Simulation summary

formula, symmetry, theory, remark, highest zone-center phonon [cm-1]
Co6 In1 Sb1, "P4/mmm, No. 123", PET-OMat-S (machine-learned potential), without LO-TO splitting, 241
Au1 Ba1 Mg1 Si2, "I-4m2, No. 119", MACE-MPA-0 (machine-learned potential), without LO-TO splitting, 338
tetragonal Lu₂Ge₂O₇, -, MACE-MPA-0 (machine-learned potential), without LO-TO splitting, 830
Ga3 Mn1 Y2 Zn4, "P-4m2, No. 115", PET-OMat-S (machine-learned potential), without LO-TO splitting, 251